Calculated properties

compound	system	method	remark	shortest Mo–C bond length [Å]	largest bonded Mo–C distance [Å]	height above the topmost non-hydrogen atom of the adsorbate-free surface [Å]
amorphous InGaZnO₄ with 6.9 OH groups/nm²	Mo atom (in a molecule with no bond to the surface; bonded to 6 C) of intact adsorbed Mo(CO)6, coverage 0.86 per nm²	r²SCAN+rVV10	one small patch, and a learned potential made the glass; the surface is metastable, as it has a lower form	2.03	2.08	2.1